HfF4(100) surface, reaction HfBr* + 3 F* → Hf vacancy + HfF3Br(g) at a top Hf atom (originally bonded to 6 F), simulation cell with a 1.52 nm² cross-section parallel to the surface
functional: r²SCAN+rVV10
remark: not checked against measurements
E_des(etch product): 3.58 eV

SiO2 in non-crystalline form, one Xe atom, at the TS, bottleneck of one cell, ring = 9 Si + 9 O, d(bottleneck center–nearest atom) = 2.21 Å in the unperturbed host, guest–host d_min = 2.81 Å for Xe···O
functional: r²SCAN+rVV10
remark: a learned potential made the glass
Bader charge on Xe: 0.06 e
largest atomic displacement u_max (glass atoms only): 0.72 Å
energy cost of deforming the glass: 1.39 eV

monoclinic (P21/c) Hf0.5Zr0.5O2 with La on 6.25% and Ce on 3.12% of cation sites and compensating vacancies on 1.56% of O sites, fully relaxed, single Zr15Hf14La2CeO63 SQS
functional: HSE06 hybrid DFT
tr(ε^S)/3 (static, relative): 20.0
lowest principal clamped static permittivity ε^S: 17.1
ε2^S (static, ε1^S ≤ ε2^S ≤ ε3^S, principal values): 20.7
greatest principal value of the static relative permittivity tensor at zero strain change: 22.2

4H-silicon carbide, Si_i defect, lowest-energy configuration for each charge state
functional: r2SCAN meta-GGA
remark: one charge would lose its carrier to a band; not checked against measurements
ε(0/2-) − Ev: 2.72 eV
pressure dependence of the (0/-2) level above EV, d(ET − EV)/dP: 19 meV/GPa
shift per unit pressure of the (0/-2) trap depth measured from the conduction band edge, EC − ET: -16 meV/GPa

SiH3F_ads on molybdenum (110)
functional: rev-vdW-DF2
d(Si_ads–Mo_surf), shortest: 2.50 Å
d(H_ads–Mo_surf), shortest: 1.82 Å
F–Si bond length in the adsorbate: 1.61 Å
length of the longest Si-H bond within the adsorbed species: 1.74 Å

gaseous La(iPrCp)2⁻, singlet, anion of: bis(isopropylcyclopentadienyl)lanthanum
functional: r²SCAN-D4//ωB97X-D3(BJ)
remark: a ground state's spin is unsure
relative electronic energy of the triplet (singlet = 0): 0.01 eV

CH3CH2CH2(ads) on RuAl(100) with Al termination
functional: rev-vdW-DF2
net Bader charge of the adsorbate: -0.81 e
work function change upon adsorption at one adsorbate per 1.07 nm²: 0.27 eV
highest harmonic vibrational frequency of the adsorbate: 2995 cm⁻¹

L1₁-ordered PtCu
functional: r²SCAN + Boltzmann transport
remark: this method missed its lab check
a-axis phonon-limited resistivity at 373 K: 3.70 μΩ·cm
phonon-limited electrical resistivity along c at 373 K: 5.98 μΩ·cm
ρph,avg at 373 K (average over directions): 4.24 μΩ·cm

Ge(100)-(2×1), with one H on each dimer atom, band of the antisymmetric C-H stretch of CH3 bonded to C (6 modes per cell) at the reacting site after the step Ge-H* + Hf(NEtMe)4 → Ge-Hf(NEtMe)3* + HNEtMe, 1.3 nm² cell
functional: DFT (PBEsol)
remark: the product may have lower forms
mean length of the bonds involved in the stretch: 1.103 Å

amorphous InGaZnO4 with a low mass density of 5.24 g cm⁻³, Ga atom (neighbours O at 1.83, 1.83 and 1.88 Å; nearest metal Ga at 3.14 Å; 1.73 Å from the defect) with the most spin in its sphere at an O vacancy (charge +1; the missing O was bonded to 2 Ga and 2 Zn; nearest metals Ga at 1.7 Å, Zn at 2.1 Å, Zn at 2.3 Å, Ga at 2.6 Å and Zn at 3.5 Å)
functional: HSE06 on r²SCAN geometries
remark: a learned potential made the glass; the structure isn't a minimum in HSE06; this form is never the stable one in HSE06
s-orbital spin population in the atom's PAW sphere: 0.100 electrons
p-orbital spin population in the atom's PAW sphere: 0.105 electrons
d component of the site-projected spin magnetisation (PAW sphere): 0.010 electrons

polar orthorhombic Hf0.75Zr0.25O2 (space group Pca2₁), cell and ions relaxed to zero stress, single Hf24Zr8O64 SQS cell, single-domain state, 1 along the long axis, 3 along P measured from the fluorite phase
functional: DFT (PBEsol)
remark: not checked against measurements
elastic stiffness coefficient c11 (Voigt notation): 388 GPa
elastic stiffness coefficient c22 (Voigt notation): 394 GPa
elastic stiffness coefficient c33 (Voigt notation): 383 GPa
elastic stiffness coefficient c23 (Voigt notation): 130 GPa
elastic stiffness coefficient c13 (Voigt notation): 118 GPa
elastic stiffness coefficient c12 (Voigt notation): 153 GPa

bcc Mo(110) under a thin melt-quenched Ru layer, 28×10¹⁴ atoms/cm² in the layer, 2-sample average, 112 Å² lateral cell
functional: LAK + Boltzmann transport
remark: the same calculation in r2SCAN missed its lab check; a learned potential made the layer; so thin a layer can crystallize, which makes the result depend on the cell; the samples are probably one ordered structure
1 - p (0 for a specular surface): 0.396
thickness-normalized surface resistivity contribution, Δρ·t per surface, thick film, current-direction average: 4.31 μΩ cm nm
Δρ·d per surface, thick-film limit, I ∥ [001]: 5.48 μΩ cm nm
Δρ·d per surface, thick-film limit, I ∥ [1-10]: 3.14 μΩ cm nm

(Si_Hf, V_O) defect pair at the 180° domain wall parallel to (010) in the polar orthorhombic Pca2₁ phase of Hf0.5Zr0.5O2, Pbca-like wall with tetragonal mode reversed and polar layers in registry, layered cation order along c, q = 0, defect pair at (0, 0, 0) and (0.25, -0.25, -0.25) in the nonpolar parent cell, 3-fold coordinated O site, one pair per 53 Å² of wall, wall motion with O passing through the cation plane
functional: r²SCAN on r²SCAN+rVV10 geometries
remark: not checked against measurements
domain-wall motion barrier without the defect, for the same wall area: 0.774 eV

anatase (titanium dioxide), Co_i migration, path: the lowest for long-range travel, charge +3
functional: DFT (PBEsol)
remark: a rival form or path lies close; the supercell may bias an open shell's anisotropy; not checked against measurements
lowest principal value of the elastic dipole difference, saddle point minus orientation-averaged ground state (positive = expansive): -0.2 eV
ΔP2 (ΔP1 ≤ ΔP2 ≤ ΔP3), principal values of the saddle-point elastic dipole minus the orientation-averaged ground-state dipole, positive = expansive: 1.7 eV
ΔP_max, largest principal elastic dipole of the transition state after subtracting the orientation-averaged ground-state dipole (positive for dilatation of the crystal): 3.9 eV

HfO2 (amorphous, 6.7 surface OH per nm²), surface O atom (bonded to H and Hf, and to C of the adsorbate; donating an H bond to O; 0.4 Å below the adsorbate-free surface's top heavy atom) beside intact adsorbed butanal, adsorbed at an areal density of 0.84/nm²
functional: r²SCAN ΔSCF on r²SCAN+rVV10 geometries
remark: its lab check passed, but had no case like this; one small patch, and a learned potential made the glass; a bond of the surface opens
O 1s core-level binding energy (CLBE, from the surface's pre-adsorption vacuum level, aligned to one measured peak): 537.50 eV
O 1s BE shift from the substrate signal: 3.15 eV
initial-state contribution to the O 1s core-level shift relative to the substrate peak: 1.91 eV
final-state component of the O 1s CLS (referenced to the substrate line): 1.24 eV

gaseous NbS2, name: niobium disulfide
functional: CCSD(T)//ωB97X-D3(BJ)
remark: not checked against measurements
first vertical ionization energy: 7.80 eV
IP_ad: 7.84 eV
electron affinity (vertical): 1.84 eV
electron affinity (adiabatic): 2.09 eV
anion VDE: 2.32 eV

Cu2O(100) with 5.6 bridging OH/nm² (model of native copper oxide), tricarbonyl(trimethylenemethane)ruthenium adsorbed on a full inhibitor layer of bis(dimethylamino)dimethylsilane (bound by SiMe2(NMe2)2 + H* → SiC4H12N* + C2H7N; 1.4 per nm²), cell footprint 1.43 nm²
functional: r²SCAN+rVV10
d_min(C_molecule–H_surface): 2.19 Å
elevation of the precursor's Ru above the highest non-hydrogen atom of the undisturbed layer: 1.1 Å
Bader charge of the adsorbate: -0.01 e

bond scission of adsorbed CH3CH(CH3)C(CH3)CH3 that gives CH3C(CH3)C(CH3)CH3* and H* on ruthenium (10-11)
functional: r²SCAN+rVV10//rev-vdW-DF2
remark: the same calculation in rev-vdW-DF2 missed its lab check
reaction barrier measured from the adsorbed reactant: 0.01 eV

H–Si(100)(2×1) with one Si–H bond per dimer atom, Ga atom (in C2H6Ga; bonded to 2 C, and to Si of the surface) of reacted GaMe3 (split into C2H6Ga (on Si) and CH3 (on Si)), adsorbed at an areal density of 0.85/nm²
functional: r²SCAN on r²SCAN+rVV10 geometries
remark: other products may be lower
initial-state Bader charge of Ga (no core hole): 0.96 e
Bader charge of Ga with the core hole (hole charge included): 0.91 e
change in adsorbate Bader electron population from the ground state to the core-hole state (overestimates electron transfer): 0.68

atomic hydrogen adsorbed on rhodium (111) with iodine preadsorbed at 6.0 atoms/nm², 1.01 nm² of surface per periodic cell
functional: rev-vdW-DF2
net Bader charge of the adsorbate: -0.14 e
adsorbate-induced work function change: 0.01 eV
highest harmonic vibrational frequency of the adsorbate: 1165 cm⁻¹

amorphous Si3N4 with 4.3 NH2 and 4.3 NH per nm², reaction N-H* + HfCl4 → N-HfCl3* + HCl at a full inhibitor layer of trichloro(propyl)silane (bound by Si(nPr)Cl3 + H* → SiC3H7Cl2* + HCl; 2.6 per nm²), 1.16 nm² cell, gas at 10 Pa
functional: transition-state theory on r²SCAN+rVV10
remark: not checked against measurements; an unconfirmed saddle; its edge-sharing tetrahedra may be unusually reactive; one patch of a glass that a learned potential made; the slab has a lower form; with estimated vibrations
common logarithm of the net per-site reaction rate in s⁻¹ at 150 °C, competition from other reactions ignored: -18.0
common logarithm of the net per-site reaction rate in s⁻¹ at 250 °C, competition from other reactions ignored: -14.9
common logarithm of the net per-site reaction rate in s⁻¹ at 350 °C, competition from other reactions ignored: -12.8

phosphosilicate glass with one P to eight Si (modelled as Si32P4O74), reaction P-O + NH3 → P-NH2 + H-O of one molecule with one P-O bond, at one 1.59 Å bond picked for a low transition state, with the attacked P bonded to 4 O, and the leaving O to 2 P at an angle of 132° to the bond, before the molecule comes
functional: r²SCAN+rVV10
remark: the glass is a bond-switching model
Bader charge on the attacked P atom: 3.75 e
AIM charge on the departing oxygen atom: -1.55 e

one Ni atom on free-standing monolayer 1H-WSe2 with a vacancy of one W and three of its Se neighbours (cut from the upper face)
functional: rev-vdW-DF2 on r²SCAN+rVV10 geometries
remark: the same calculation in r2SCAN+rVV10 missed its lab check
Eb at the lowest-energy site, relative to the free atom (positive = bound): 5.15 eV
relative energy of the deepest site (zero: adatom on pristine sheet): -2.37 eV

the gas-phase dissociative electron attachment e⁻ + GaMe2(NiPr2) → GaMe2⁻ + NiPr2
functional: PBE0-D3(BJ)//ωB97X-D3(BJ)
remark: not checked against measurements
thermochemical threshold at 0 K: 2.30 eV

AlN(0001), with three F for every four top Al atoms, reaction Al* + F* + HCl(g) → AlCl* + HF(g) at a top Al atom (originally bonded to 3 N and 3 F), 1.33 nm² cell
functional: rev-vdW-DF2//r²SCAN+rVV10
remark: not checked against measurements; the polar slab has an unscreened field
ΔE of ligand uptake: -0.02 eV

2H-WS2 (P63/mmc), interstitial N, with the pure elements as reservoirs
functional: HSE06 hybrid DFT
remark: a lower state may be missing; not checked against measurements
formation energy with the Fermi level at midgap: 3.00 eV
lowest-formation-energy charge state at midgap: -1 e
formation energy (charge 0, Fermi level at VBM): 3.13 eV
formation energy (charge -1, Fermi level at VBM): 3.80 eV

hydroxylated (-111) face of monoclinic-phase ZrO2 bearing 4.5 bridging OH groups per square nanometer, O atom (in C5H7O2; bonded to C, and to 2 Zr of the surface) of reacted acetylacetone (enol) (split into C5H7O2 (on Zr) and H (on O)), adsorbed at an areal density of 0.75/nm²
functional: PBEsol ΔSCF on r²SCAN+rVV10 geometries
remark: not checked against measurements; other products may be lower
shift in oxygen 1s binding energy from that of oxygen bonded to carbon in acetylacetone vapor: -0.81 eV

uncovered (0001) face of cobalt, Mo atom (bonded to 2 O and 2 Cl, and to Co of the surface) of intact adsorbed MoO2Cl2, adsorbed at an areal density of 1.19/nm²
functional: PBEsol ΔSCF on r²SCAN+rVV10 geometries
remark: not checked against measurements; partly dissociated, with a bond stretched by over 18%; at best metastable, as a reacted form is lower; about the mean of a spin-split line; less sure for a transition metal in a compound
Mo 3d5/2 core-level shift (CLS) referenced to Mo with 2 O and 2 Cl neighbors in the free MoO2Cl2 molecule, with the adsorbate-free substrate's work function added: -4.84 eV

tantalum nitride (P-62m), V_Ta–F complex, lowest-energy Ta site, F coordinated by 3 Ta and 6 N
functional: r2SCAN meta-GGA
remark: rough, from a coarse k-mesh
relaxation volume: 1.7 Å^3

alpha-alumina (R-3c), Co_Al defect, lowest-energy configuration for each charge state
functional: r2SCAN meta-GGA
remark: not checked against measurements
relaxation volume ΔV_rel of the 0 charge state: 0.1 Å^3
rate of change of formation energy with (001) in-plane biaxial tensile strain at charge 0: -4 meV/%
formation energy change per unit tensile strain under [100] uniaxial stress, defect charge 0: -2 meV/%

amorphous In-Ga-Zn-O (In:Ga:Zn = 5:1:6), Zn atom (bonded to 4 O; 2.70 Å from the defect) at interstitial H (charge -1; as a hydroxyl; nearest metals In at 2.6 Å, Zn at 2.6 Å, In at 2.7 Å, Zn at 2.7 Å and In at 2.8 Å)
functional: LAK on r²SCAN geometries
remark: such values missed their lab check; a learned potential made the glass; the structure isn't a minimum in HSE06; it may ionize in a larger cell; metals trap two of the electrons, and in HSE06 such forms are almost never as stable as charge +1
⁶⁷Zn quadrupole coupling constant (C_Q): 40.5 MHz

chlorine transfer from adsorbed SiHCl to the Si-terminated TiSi(210) surface (b < c < a setting) to form adsorbed SiH
functional: r²SCAN+rVV10//rev-vdW-DF2
remark: not checked against measurements
reaction energy for separately adsorbed reactants and products: 0.05 eV